First-principles data

1. TaNb2Fe8Al in P3m1: r2SCAN meta-GGA dNN(Fe–Fe) 2.38 Å, NN Nb–Fe separation 2.78 Å, NN Fe–Al separation 2.80 Å, NN Ta–Fe separation 2.80 Å